Computed values

We ran HSE06 on the (010) monoclinic K1 Rb1 Se5 surface in Cm (8.4-Å-thick slab) and found that its calculated minimum direct band gap is 1.789 eV. When the (100) surface of La4SSe5 in Immm (8.6 Å film) is calculated with mBEEF, the calculated minimum direct band gap is 1.927 eV. When a 2D sheet of tetragonal bismuth oxybromide in P4/nmm (3-layer) is calculated with PBEsol, the calculated minimum direct band gap is 2.564 eV. Experimentally, bulk BiOBr (P4/nmm) has a smallest direct gap of 3.0 eV (293 K, optical absorption). When the (111) antifluorite dimagnesium carbide surface (12.5-Å-thick slab) is calculated with evGW0@r2SCAN, the calculated minimum direct band gap is 1.795 eV. When a sheet of TeAsI in P21/m (2 layers) is calculated with HISS+SOC, the calculated minimum direct band gap is 1.517 eV. We ran GW (G0W0@PBE) on a 2D sheet of monoclinic ordered SnS0.5Se1.5 in Cm (1-layer-thick film) and found that its calculated minimum direct band gap is 2.224 eV. We ran r2SCAN+D3(BJ)-ATM on the (010) surface of Na2PtS2 in Immm (13.2 Å film) and found that its calculated minimum direct band gap is 1.254 eV. We ran HSEsol on triclinic Br2 Se2 Zr1 in P-1 and found that its calculated minimum direct band gap is 2.112 eV and its harmonic mean of the directional hole effective masses is 1.560 m_0.